DFT results

Sc_Ga in GaP (charge 0, atom: P with 3 Ga at 2.35 Å and 1 Sc at 2.51 Å, 2.5 Å from the defect) was studied in DFT (r2SCAN), where its net Bader charge on P in the ground state equals -1.03 e and its Δq_Bader(P) relative to the pristine bulk equals -0.23 e.